DFT results

Compound & Space group & Functional & net magnetic moment μ [Bohr magnetons per atom] \\
\hline
NiIn3 & P4/nmm & r2SCAN & 0.00 \\